{"formula": "Nb2AlN", "sg": "#166", "xc": "PBEsol", "product of resistivity and electron mean free path, averaged over directions [10⁻¹⁶ Ω m²]": 14.13, "in-plane ρ_0 × λ (⊥ c) [10⁻¹⁶ Ω m²]": 10.97, "(ρλ)_c [10⁻¹⁶ Ω m²]": 33.26, "Poisson's ratio from the Hill-averaged bulk and shear moduli": 0.415, "v_L (polycrystal) [km/s]": 5.748, "speed of sound (shear waves, polycrystal) [km/s]": 2.191}
{"formula": "AgCuHgSiTe4", "sg": "#82", "xc": "PBEsol", "remark": "without LO-TO splitting", "maximum zone-center phonon frequency (no LO-TO splitting) [1/cm]": 340}